Calculated properties

ωB97M-V/SMD//B3LYP-D4 gives hydrolysis of the Si–N bond in the silicon nitride cluster model Si(OH)$_3$-NHSiH$_3$ by water in aqueous solution (+6 explicit H2O, pure H2O, associative, not the lowest path found) (remark: this method missed its lab check; ωB97M-V's Si-N barriers are far below those from measured etch rates) an activation free energy at 25 °C (largest rise from the reactants or any earlier minimum) of 77.5 kJ mol⁻¹.

DLPNO-CCSD(T)/CBS//B3LYP-D4 plus ωB97M-V/SMD solvation gives the aqueous cleavage of the Ge-Si bond of GeH2(SiH3)-SiH3 (a cluster model of SiGe) by F⁻ (2 further explicit waters, etchant at 1 mol/L, an alternative to the lowest path found, direct path with no adduct) (remark: this method missed its lab check; ωB97M-V's barriers for Ge and SiGe are far above those from measured etch rates) an activation free energy at 25 °C (largest rise from the reactants or any earlier minimum) of 173.4 kJ mol⁻¹.

LC-ωPBE-D3(BJ)/SMD//B3LYP-D4 predicts that HF-assisted hydrolysis of the Si–N bond in the silicon nitride cluster model Si(NH$_2$)$_2$(OH)-NHSiH$_3$ in aqueous solution (plus 3 explicit H2O, etchant conc. 1 M, proceeding associatively) (remark: this method missed its lab check; probably overstates the barrier, as another protonated group would leave first; ωB97M-V's Si-N barriers are far below those from measured etch rates) has a ΔG‡ at 25 °C (maximum rise in G from the reactants or any prior on- or off-path minimum) of 70.7 kJ mol⁻¹ and a log10 of the pseudo-first-order Eyring rate constant per bond in s⁻¹ at 25 °C and 1 mol/L etchant of 0.4.

r2SCAN-D4/SMD//B3LYP-D4 predicts that the wet-etch step in which aqueous F⁻ breaks the Si-Ge bond of the SiGe cluster model Si(OH)$_3$-Ge(SiH$_3$)$_3$ (plus 3 explicit H2O, etchant conc. 1 M, proceeding associatively) (remark: this method missed its lab check; ωB97M-V's barriers for Ge and SiGe are far above those from measured etch rates) has an activation free energy at 25 °C (largest rise from the reactants or any earlier minimum) of 36.1 kJ mol⁻¹ and a log10 of the pseudo-first-order Eyring rate constant per bond in s⁻¹ at 25 °C and 1 mol/L etchant of 6.5.

LC-ωPBE-D3(BJ)/SMD//B3LYP-D4 gives the aqueous cleavage of the Si-N bond of Si(OSiH3)3-NHSiH3 (a cluster model of silicon oxynitride) by H2F3⁻ (3 further explicit waters, etchant at 1 mol/L, associative path) (remark: this method missed its lab check; ωB97M-V's Si-N barriers are far below those from measured etch rates) an activation free energy at 25 °C (largest rise from the reactants or any earlier minimum) of 59.1 kJ mol⁻¹ and a log10 of the pseudo-first-order Eyring rate constant per bond in s⁻¹ at 25 °C and 1 mol/L etchant of 2.4.

ωB97M-V/SMD//B3LYP-D4 gives aqueous-phase H$_3$PO$_4$ attack cleaving the B–O linkage of a B(OH)$_2$-OSi(OH)$_3$ cluster representing borosilicate glass (6 additional explicit waters, etchant concentration 1 mol/L, associative mechanism, alternative to the lowest-energy path located) (remark: this method missed its lab check) an activation free energy at 25 °C (largest rise from the reactants or any earlier minimum) of 62.4 kJ mol⁻¹.

PBE0-D3(BJ)/SMD//B3LYP-D4 predicts that the Ge–Ge bond-breaking reaction between water and GeH$_2$(OH)-GeH$_3$ (a cluster representing germanium) under aqueous conditions with NH$_3$ as the assisting species (plus 3 explicit H2O, etchant conc. 1 M, proceeding associatively) (remark: this method missed its lab check; ωB97M-V's barriers for Ge and SiGe are far above those from measured etch rates) has an activation free energy at 25 °C (largest rise from the reactants or any earlier minimum) of 107.2 kJ mol⁻¹ and a log10 of the pseudo-first-order Eyring rate constant per bond in s⁻¹ at 25 °C and 1 mol/L etchant of -6.0.

LC-ωPBE-D3(BJ)/SMD//B3LYP-D4 predicts that the aqueous cleavage of the Si-Ge bond of SiH2-Ge on an edge of a ten-atom cage cut from silicon and capped with H, as on a (100) face, with Si elsewhere (a cluster model of SiGe) by F⁻ (plus 3 explicit H2O, etchant conc. 1 M, proceeding associatively) (remark: this method missed its lab check; ωB97M-V's barriers for Ge and SiGe are far above those from measured etch rates) has an activation free energy at 25 °C (largest rise from the reactants or any earlier minimum) of 107.7 kJ mol⁻¹ and a log10 of the pseudo-first-order Eyring rate constant per bond in s⁻¹ at 25 °C and 1 mol/L etchant of -6.1.

r2SCAN-D4/SMD//B3LYP-D4 predicts that the breaking of the Y-O bond in a cluster model of Y$_2$O$_3$, Y(OH)$_2$(H$_2$O)-OY(OH)$_2$(H$_2$O), on reaction with HCl in the aqueous phase (3 additional explicit water molecules, 1 M pre-associated etchant, alternative to the lowest pathway found, incoming group binds to the metal first) (remark: this method missed its lab check; the metal has fewer neighbors than in many solids, so may react far more easily than its film; the metal may hold too few waters; ωB97M-V's barriers on metals are below measured ones; forms with a further bridge, which can be much lower, were left out) has an activation free energy at 25 °C (largest rise from the reactants or any earlier minimum) of 48.9 kJ mol⁻¹.

r2SCAN-D4/SMD//B3LYP-D4 predicts that the breaking of the Mo-O bond in a cluster model of MoO$_3$, MoO$_2$(OH)-OMoO$_2$OH, on reaction with H$_3$PO$_4$ in the aqueous phase (4 additional explicit H₂O, etchant at 1 mol L⁻¹, path starting with binding of the new group at the metal center) (remark: this method missed its lab check; the metal has fewer neighbors than in many solids, so may react far more easily than its film; the metal may hold too few waters; ωB97M-V's barriers on metals are below measured ones; forms with a further bridge, which can be much lower, were left out) has an activation free energy at 25 °C (largest rise from the reactants or any earlier minimum) of 40.1 kJ mol⁻¹ and a log10 of the pseudo-first-order Eyring rate constant per bond in s⁻¹ at 25 °C and 1 mol/L etchant of 5.8.

PBE0-D3(BJ)/SMD//B3LYP-D4 predicts that the O-O-bond-conserving cleavage of the Si-N bond of Si(OH)F$_2$-NHSiH$_3$ by anionic HO$_2$⁻ in water (cluster model of silicon nitride) (plus 3 explicit H2O, etchant conc. 1 M, proceeding associatively) (remark: this method missed its lab check; a deeper minimum may come first, from which it would be higher; ωB97M-V's Si-N barriers are far below those from measured etch rates) has an activation free energy at 25 °C (largest rise from the reactants or any earlier minimum) of 46.0 kJ mol⁻¹ and a log10 of the pseudo-first-order Eyring rate constant per bond in s⁻¹ at 25 °C and 1 mol/L etchant of 4.7.

PBE0-D3(BJ)/SMD//B3LYP-D4 predicts that Ge–Ge scission by F⁻ in aqueous media (germanium modeled as the GeH$_2$(GeH$_3$)–GeH$_3$ cluster) (cluster-continuum, 1 added explicit waters, etchant at 1 M, direct pathway without adduct intermediate) (remark: this method missed its lab check; with so few waters the barrier may be far off; ωB97M-V's barriers for Ge and SiGe are far above those from measured etch rates) has an activation free energy at 25 °C (largest rise from the reactants or any earlier minimum) of 127.1 kJ mol⁻¹ and a log10 of the pseudo-first-order Eyring rate constant per bond in s⁻¹ at 25 °C and 1 mol/L etchant of -9.5.

r2SCAN-D4/SMD//B3LYP-D4 gives the combined attack of HF and H$_3$O⁺ on a SnF$_3$-OSn(OH)$_3$ cluster representing SnO$_2$ with Sn–O bond rupture in aqueous medium (3 more waters included explicitly, 1 mol dm⁻³ etchant with its components already associated, metal first takes up the new ligand) (remark: this method missed its lab check; the metal has fewer neighbors than in many solids, so may react far more easily than its film; the metal may hold too few waters; ωB97M-V's barriers on metals are below measured ones; forms with a further bridge, which can be much lower, were left out) an activation free energy at 25 °C (largest rise from the reactants or any earlier minimum) of 61.8 kJ mol⁻¹ and a log10 of the Eyring rate constant per bond (s⁻¹) at 25 °C and 1 M preassociated etchant of 2.0.

r2SCAN-D4/SMD//B3LYP-D4 gives the Si–O bond-breaking reaction of the HF$_2$⁻ anion with the titanium silicate cluster SiF$_3$-OTi(OH)$_3$ in water (3 additional explicit waters, etchant concentration 1 mol/L, associative mechanism, alternative to the lowest-energy path located) (remark: this method missed its lab check; the metal has fewer neighbors than in many solids, so may react far more easily than its film; the metal may hold too few waters; forms with a further bridge, which can be much lower, were left out) an activation free energy at 25 °C (largest rise from the reactants or any earlier minimum) of 66.9 kJ mol⁻¹.

PBE0-D3(BJ)/SMD//B3LYP-D4 gives Si–N bond cleavage by F⁻ in the silicon nitride cluster model Si(OH)$_3$-NHSi(NH$_2$)$_3$ in aqueous solution (plus 3 explicit H2O, etchant conc. 1 M, proceeding associatively) (remark: this method missed its lab check; ωB97M-V's Si-N barriers are far below those from measured etch rates) an activation free energy at 25 °C (largest rise from the reactants or any earlier minimum) of 70.6 kJ mol⁻¹ and a log10 of the pseudo-first-order Eyring rate constant per bond in s⁻¹ at 25 °C and 1 mol/L etchant of 0.4.

r2SCAN-D4/SMD//B3LYP-D4 predicts that H3O⁺-assisted cleavage of the Nb–O bond by HF in water for the NbO(OH)2-ONbO(OH)2 cluster model of Nb2O5 (reactants plus 3 explicit H2O, preformed etchant complex conc. 1 M, incoming group attaches to the metal first) (remark: this method missed its lab check; the metal has fewer neighbors than in many solids, so may react far more easily than its film; the metal may hold too few waters; ωB97M-V's barriers on metals are below measured ones; forms with a further bridge, which can be much lower, were left out) has an activation free energy at 25 °C (largest rise from the reactants or any earlier minimum) of 38.7 kJ mol⁻¹ and a log10 of the Eyring rate constant per bond (s⁻¹) at 25 °C and 1 M preassociated etchant of 6.0.

ωB97M-V/C-PCM//B3LYP-D4 predicts that the Si-Si bond rupture of SiH(OH)-Si under attack by HF$_2$⁻ (with NH$_4$⁺) in aqueous solution, on an edge of a ten-atom cage of silicon with H caps, as on a (100) face (cluster model) (3 extra explicit H2O, [preassociated etchant] = 1 M, associative mechanism) (remark: this method missed its lab check) has an activation free energy at 25 °C (largest rise from the reactants or any earlier minimum) of 65.5 kJ mol⁻¹ and a log10 of the Eyring rate constant per bond (s⁻¹) at 25 °C and 1 M preassociated etchant of 1.3.

ωB97M-V/C-PCM//B3LYP-D4 predicts that aqueous-phase scission of the germanium–silicon bond in Ge(OH)F$_2$-SiH$_3$ (a molecular model for SiGe) by the HF$_2$⁻ ion (3 additional explicit waters, etchant concentration 1 mol/L, associative mechanism, alternative to the lowest-energy path located) (remark: this method missed its lab check; rough, as a constrained structure stands in for a saddle; ωB97M-V's barriers for Ge and SiGe are far above those from measured etch rates) has an activation free energy at 25 °C (largest rise from the reactants or any earlier minimum) of 166.7 kJ mol⁻¹.

r2SCAN-D4/SMD//B3LYP-D4 predicts that the aqueous oxidation of the In-As bond of In(OH)2(H2O)-AsH2 (a cluster model of InAs) by H2O2 (6 further explicit waters, etchant at 1 mol/L, multistep oxidation) (remark: this method missed its lab check; the metal has fewer neighbors than in many solids, so may react far more easily than its film; the metal may hold too few waters; ωB97M-V's barriers on metals are below measured ones) has an activation free energy at 25 °C (largest rise from the reactants or any earlier minimum) of 72.5 kJ mol⁻¹ and a log10 of the pseudo-first-order Eyring rate constant per bond in s⁻¹ at 25 °C and 1 mol/L etchant of 0.1.

ωB97M-V/SMD//B3LYP-D4 gives the aqueous cleavage of the Si-N bond of Si(OPO(OH)2)(OH)2-NHSiH3 (a cluster model of nitride in phosphoric acid) by H2F3⁻ (3 further explicit waters, etchant at 1 mol/L, associative path) (remark: this method missed its lab check; ωB97M-V's Si-N barriers are far below those from measured etch rates) an activation free energy at 25 °C (largest rise from the reactants or any earlier minimum) of 17.4 kJ mol⁻¹ and a log10 of the pseudo-first-order Eyring rate constant per bond in s⁻¹ at 25 °C and 1 mol/L etchant of 9.7.

r2SCAN-D4/SMD//B3LYP-D4 predicts that the cleavage of the Al–Sb bond by aqueous OH⁻ in the AlCl2(H2O)-SbH2 cluster model of AlSb (reactants plus 3 explicit H2O, etchant conc. 1 M, hydrolysis route) (remark: this method missed its lab check; the metal has fewer neighbors than in many solids, so may react far more easily than its film; the metal may hold too few waters; ωB97M-V's barriers on metals are below measured ones) has an activation free energy at 25 °C (largest rise from the reactants or any earlier minimum) of 21.4 kJ mol⁻¹ and a log10 of the pseudo-first-order Eyring rate constant per bond in s⁻¹ at 25 °C and 1 mol/L etchant of 9.1.

PBE0-D3(BJ)/SMD//B3LYP-D4 predicts that OH⁻-mediated Si–N bond breaking in the Si(OH)$_3$-NH$_2$ cluster model of silicon nitride in water (plus 6 explicit H2O, etchant conc. 1 M, proceeding associatively) (remark: this method missed its lab check; ωB97M-V's Si-N barriers are far below those from measured etch rates) has an activation free energy at 25 °C (largest rise from the reactants or any earlier minimum) of 53.2 kJ mol⁻¹ and a log10 of the pseudo-first-order Eyring rate constant per bond in s⁻¹ at 25 °C and 1 mol/L etchant of 3.5.

ωB97M-V/C-PCM//B3LYP-D4 predicts that Ge-Ge scission by HF$_2$⁻(aq) (Ge model cluster: Ge(OH)F$_2$-GeH$_3$) (3 additional explicit waters, etchant concentration 1 mol/L, associative mechanism, alternative to the lowest-energy path located) (remark: this method missed its lab check; rough, as a constrained structure stands in for a saddle; ωB97M-V's barriers for Ge and SiGe are far above those from measured etch rates) has an activation free energy at 25 °C (largest rise from the reactants or any earlier minimum) of 131.5 kJ mol⁻¹.

DLPNO-CCSD(T)/CBS//B3LYP-D4 plus ωB97M-V/SMD solvation gives the aqueous cleavage of the Si-H bond of Si(OH)3-H by HF with H3O⁺ (3 further explicit waters, etchant at 1 mol/L, its parts already together, associative path) (remark: this method missed its lab check) an activation free energy at 25 °C (largest rise from the reactants or any earlier minimum) of 77.3 kJ mol⁻¹ and a log10 of the Eyring rate constant per bond (s⁻¹) at 25 °C and 1 M preassociated etchant of -0.8.

r2SCAN-D4/SMD//B3LYP-D4 gives the breaking of the Ge-O bond in a cluster model of GeO, Ge(OH)-OGeOH, on reaction with HCl in the aqueous phase (3 more H2O in the explicit shell, preassociated etchant at 1 mol/L, a further (second) alternative to the lowest route, associative) (remark: this method missed its lab check; rough, as a constrained structure stands in for a saddle) an activation free energy at 25 °C (largest rise from the reactants or any earlier minimum) of 38.7 kJ mol⁻¹.

DLPNO-CCSD(T)/CBS//B3LYP-D4 plus ωB97M-V/SMD solvation gives splitting of Si(OH)$_3$–CH$_3$ (a cluster mimicking low-k organosilica) at the Si–C bond by F⁻ in water (plus 4 explicit H2O, etchant conc. 1 M, proceeding associatively) (remark: this method missed its lab check) an activation free energy at 25 °C (largest rise from the reactants or any earlier minimum) of 161.9 kJ mol⁻¹ and a log10 of the pseudo-first-order Eyring rate constant per bond in s⁻¹ at 25 °C and 1 mol/L etchant of -15.6.

LC-ωPBE-D3(BJ)/SMD//B3LYP-D4 predicts that the Si-C bond-breaking step in the wet etch of Si(OSiH$_3$)$_2$(OH)-CH$_3$ (low-k organosilicate glass cluster model) by aqueous F⁻ with NH$_4$⁺ (3 additional explicit water molecules, 1 M preassociated etchant, direct pathway without adduct formation) (remark: this method missed its lab check) has an activation free energy at 25 °C (largest rise from the reactants or any earlier minimum) of 185.3 kJ mol⁻¹ and a log10 of the Eyring rate constant per bond (s⁻¹) at 25 °C and 1 M preassociated etchant of -19.7.

LC-ωPBE-D3(BJ)/SMD//B3LYP-D4 gives aq. H$_2$O$_2$ oxidation of GeH$_2$(OH)-SeGeH$_3$ (Ge-Se bond, GeSe cluster model) (microsolvated by 3 additional H2O, etchant at 1 M, multistep oxidative route, not the lowest identified) (remark: this method missed its lab check) an activation free energy at 25 °C (largest rise from the reactants or any earlier minimum) of 175.0 kJ mol⁻¹.

LC-ωPBE-D3(BJ)/SMD//B3LYP-D4 gives the oxidation of GeH$_3$-H at its Ge-H bond by HCl-containing aqueous H$_2$O$_2$ (1 mol dm⁻³ preassociated etchant, 3 further water molecules treated explicitly, oxidation in one elementary step) (remark: this method missed its lab check; B3LYP-D4 and ωB97M-V disagree, so the saddle may be misplaced; ωB97M-V's barriers for Ge and SiGe are far above those from measured etch rates) an activation free energy at 25 °C (largest rise from the reactants or any earlier minimum) of 153.7 kJ mol⁻¹ and a log10 of the Eyring rate constant per bond (s⁻¹) at 25 °C and 1 M preassociated etchant of -14.1.

r2SCAN-D4/SMD//B3LYP-D4 gives the wet-etch scission of the Si-Si bond of the Si-rich SiN_x model cluster SiH$_2$(NH$_2$)-SiH$_3$ by HF$_2$⁻ (plus 3 explicit H2O, etchant conc. 1 M, proceeding associatively) (remark: this method missed its lab check) an activation free energy at 25 °C (largest rise from the reactants or any earlier minimum) of 35.3 kJ mol⁻¹ and a log10 of the pseudo-first-order Eyring rate constant per bond in s⁻¹ at 25 °C and 1 mol/L etchant of 6.6.

ωB97M-V/SMD//B3LYP-D4 predicts that the aqueous cleavage of the Ta-N bond of TaO(OH)2-NHTaO(OH)2 (a cluster model of the oxidised surface of a nitride of Ta) by F⁻ (3 further explicit waters, etchant at 1 mol/L, a path on which the metal first binds the new group) (remark: this method missed its lab check; the metal has fewer neighbors than in many solids, so may react far more easily than its film; the metal may hold too few waters; ωB97M-V's barriers on metals are below measured ones; forms with a further bridge, which can be much lower, were left out) has an activation free energy at 25 °C (largest rise from the reactants or any earlier minimum) of 40.8 kJ mol⁻¹ and a log10 of the pseudo-first-order Eyring rate constant per bond in s⁻¹ at 25 °C and 1 mol/L etchant of 5.6.

ωB97M-V/SMD//B3LYP-D4 predicts that the aqueous cleavage of the Si-Si bond of SiF3-SiH3 (a cluster model of silicon) by NH2O⁻ (3 further explicit waters, etchant at 1 mol/L, associative path) (remark: this method missed its lab check) has an activation free energy at 25 °C (largest rise from the reactants or any earlier minimum) of 44.0 kJ mol⁻¹ and a log10 of the pseudo-first-order Eyring rate constant per bond in s⁻¹ at 25 °C and 1 mol/L etchant of 5.1.